{"compound": "Cd₅HgS₅Se", "space_group": "P3m1, trigonal", "method": "Stillinger-Weber (force field)", "lowest optical phonon frequency at Γ (imaginary shown as negative) [cm^-1]": 37.26}